[GGA-PBEsol] tetragonal ordered In0.5Al0.5Te [I4/mcm, tetragonal]: G_VRH = 18.63 GPa, VRH Young's modulus = 46.06 GPa, Poisson's ratio (Voigt–Reuss–Hill average) = 0.236, speed of sound (longitudinal, polycrystalline) = 3.077 km/s, vt (polycrystal) = 1.808 km/s, Debye temperature ΘD from the average sound velocity = 194.4 K
[HSE] beta-HfMo2O8, under uniaxial strain of +3% in the [100] direction, other dimensions fixed: calculated direct gap Eg,dir = 4.518 eV, E_strain = 6.790 meV/atom, applied uniaxial stress (σ > 0 for tension) = 5.428 GPa
[LAK] dhcp Pd, under uniaxial strain of -0.8% in the [11-20] direction: average DOS within approximately ±0.2 eV of the Fermi level = 2.278 states/eV per atom, Fermi velocity averaged over the Fermi surface = 2.159 10⁵ m/s, E_strain = 0.100 meV/atom, applied uniaxial stress (σ > 0 for tension) = -0.070 GPa
[r2SCAN+rVV10] Cd2Hg2SeTe3 [P3m1]: atomic volume = 33.2 Å3/atom